Simulation summary

Within r²SCAN, Pmmn Cu3Al(100) with a flat, clean surface (primitive surface cell, with the a axis shorter than b) (remark: not checked against measurements) is found to have a fraction of electrons reflected into another band of 0.13.
Within r²SCAN+rVV10//rev-vdW-DF2, the elementary step BHOC(CH$_{3}$)(CHC(CH$_{3}$)(O))* → BOC(CH$_{3}$)(CHC(CH$_{3}$)(O))* + H* over the Mo(110) slab (remark: the same calculation in rev-vdW-DF2 missed its lab check) is found to have an activation barrier from the adsorbed reactant of 0.28 eV.
Cu_ad on free-standing ML 2H-MoTe$_{2}$ was studied in HSE (remark: the same atoms are lower as another defect; such sites, shapes and spins missed their lab check), where its height of the Cu atom above the sheet's outer atomic plane (charge 0) equals 1.31 Å, its Bader charge of the Cu atom (charge 0) equals 0.20 e, its distance from the Cu atom to its nearest neighbour, Te (charge -1) equals 2.50 Å, its height of the Cu atom above the sheet's outer atomic plane (charge -1) equals 1.20 Å and its Bader charge of the Cu atom (charge -1) equals 0.20 e.
Within r²SCAN (VASP), P-site Bi at the (111) ISF in AlP (space group F$\bar{4}$3m, #216) (charge state 0, relative to its bulk site) (remark: not checked against measurements) is found to have a site energy (0.4 Å from the fault's middle towards the anion face, in hexagonal stacking) of -0.032 eV, a site energy (2.8 Å from the fault's middle towards the cation face, in hexagonal stacking) of -0.025 eV, a site energy (3.6 Å from the fault's middle towards the anion face, in cubic stacking) of -0.010 eV, a site energy (5.9 Å from the fault's middle towards the cation face, in cubic stacking) of -0.003 eV and a site energy (9.9 Å from the fault's middle towards the anion face, in cubic stacking) of 0.000 eV.
The ligand transfer O* + Hacac → O-H* + acac*, which hands acac to a top Ti atom (originally bonded to 5 O) on bare anatase TiO2(101) (1.55 nm² cell) was studied in RPBE//r²SCAN+rVV10 (remark: not checked against measurements; a lower path may exist), where its activation barrier (from the adsorbed state) equals 0.32 eV, its transition-state energy (relative to the separated reactants) equals 0.39 eV, its reverse barrier equals 0.43 eV and its overall barrier (largest rise from any state to a later one) equals 0.39 eV.
An O atom (bonded to 2 In and 1 Ga; 3.99 Å from the defect) at interstitial H (charge -1; as H on metal; nearest metals Zn at 1.6 Å, In at 2.0 Å, In at 3.3 Å, Ga at 3.4 Å and In at 3.6 Å) in amorphous In-Ga-Zn oxide (In:Ga:Zn = 2:2:1) was studied in HSE06 on r²SCAN geometries (remark: such values missed their lab check; a learned potential made the glass; usually not the lowest form at this charge; includes a lasting rearrangement of the glass; the sign means little, as η is near 1), where its quadrupole coupling C_Q of ¹⁷O equals 4.09 MHz.
the reaction CHCCCH2CHCO* → CHCCCH2CHC* + O* on Rh(211) was studied in r²SCAN+rVV10//rev-vdW-DF2 (remark: the same calculation in rev-vdW-DF2 missed its lab check; the slab's lower magnetic state isn't used), where its activation barrier from the adsorbed reactant equals 0.78 eV.
gaseous Mo(C6H6)2⁺ (doublet, cation of: bis(benzene)molybdenum) was studied in ωB97X-D3(BJ), where its Hirshfeld charge on the Mo atom equals 0.43 e, its Hirshfeld charge on each benzene ligand equals 0.29 e, its Hirshfeld spin population on the Mo atom equals 0.85 and its Hirshfeld spin population on each benzene ligand equals 0.08.
An O atom (bonded to C and Hf; accepting an H bond from O; one of 4 alike) of intact adsorbed Hf(OEt)4 on hydroxylated α-Al$_{2}$O$_{3}$(0001) surface with 15.3 bridging OH groups per nm² (adsorbed at a surface density of 0.73 × 10¹⁴ per cm²) was studied in r²SCAN on r²SCAN+rVV10 geometries, where its Bader charge of O (ground state) equals -1.23 e, its Bader charge of O (with the core hole, counting its charge) equals -0.72 e, its adsorbate's gain of Bader electrons with the core hole (which overstates the charge transfer) equals 0.10 and its range of the initial-state O 1s shifts over the like atoms (highest less lowest) equals 0.18 eV.
Within r²SCAN + spin-orbit coupling, NiLu (space group Pnma, #62) (crystal structure from r²SCAN, cell edges b, c, a in order of increasing length) is found to have a ballistic conductance per area (across the (111) plane) of 0.551 ×10¹⁵ S/m².
a neutral He atom interacting with a neutral Pb atom in vacuum (lowest-energy state found, classical scattering from the repulsive branch, as a function of c.m. collision energy) was studied in scalar-relativistic ωB97M-V (remark: not checked against measurements), where its momentum-transfer cross section (at 100 eV) equals 1.98 Å², its momentum-transfer cross section (at 300 eV) equals 1.01 Å², its momentum-transfer cross section (at 1000 eV) equals 0.429 Å² and its momentum-transfer cross section (at 3000 eV) equals 0.170 Å².
Within rev-vdW-DF2, SiH$_{2}$F* → SiHF* + H* on Ir(111) (remark: the saddle is mainly another motion than the bond's breaking) is found to have a Si-H distance in the transition state (breaking bond) of 1.50 Å, a magnitude of the transition state's imaginary frequency (rigid slab) of 32 cm-1, a net Bader charge on the adsorbate in the transition state of 0.43 e and a zero-point correction to the forward barrier of -0.01 eV.
Within HSE06-D3(BJ)//r²SCAN+rVV10, the reaction O-H* + Ru(EtCp)2 → O-Ru(EtCp)* + EtCpH (Ru(EtCp)2 = bis(ethylcyclopentadienyl)ruthenium) at a full inhibitor layer of CF3COOH (bound by CF3COOH + OH* → C2O2F3* + H2O; 3.4 per nm²) on a-SiO$_{2}$ with an OH site density of 4.1 sites/nm² (cell footprint 1.45 nm²) (remark: not checked against measurements; a higher saddle may lie on the way; crowded by its periodic images; from a constrained structure, not a true saddle; one patch of a glass that a learned potential made; the slab has a lower form) is found to have an activation barrier (from the adsorbed state) of 4.05 eV.
Within GGA-PBEsol, rutile TiO2 with 1 Ge for Ti in 8 formula units ((110) film clamped to the lattice of RuO2, space group Cm, the ideal rutile cell's axes a ≤ b) (remark: the same calculation in r2SCAN+rVV10 missed its lab check; for one orientation of the dopants; the cell is polar, so this may be a frozen ferroelectric's response; r2SCAN+rVV10 missed a lab check of how strain shifts anatase's soft mode; undoped rutile TiO2 comes out much too soft) is found to have a soft-mode frequency along a of 33 cm-1, a soft-mode frequency along b of 33 cm-1, a soft-mode frequency along c of 104 cm-1, a soft-mode share of the ionic permittivity along a of 0.29, a soft-mode share of the ionic permittivity along b of 0.29 and a soft-mode share of the ionic permittivity along c of 0.80.
An In atom (bonded to 5 O; 2.67 Å from the defect) at an O vacancy holding one H (charge +1; as H on metal; the missing O was bonded to 3 In and 1 Zn; nearest metals In at 1.9 Å, In at 2.5 Å, Zn at 2.6 Å, In at 2.7 Å and In at 3.3 Å) in amorphous phase of In-Ga-Zn-O with 2:1:1 cation stoichiometry was studied in r²SCAN (remark: not checked against measurements; a learned potential made the glass; includes a lasting rearrangement of the glass; without the cell's charged background, about 0.2 eV higher per unit of positive charge; with the core hole its sign may differ), where its initial-state In 1s binding-energy shift (relative to its element's mean in the defect-free film) equals 0.08 eV and its initial-state In 1s binding-energy shift (relative to the same atom without the defect) equals 0.19 eV.
Within RPBE on rescaled rev-vdW-DF2 geometries, Mn_W in W(110) (site depth 4.4 Å) (remark: the same calculation in rev-vdW-DF2 missed its lab check on pure metals) is found to have a substitution energy (Mn taken from a free Mn atom, W returned to solid W) of -2.71 eV.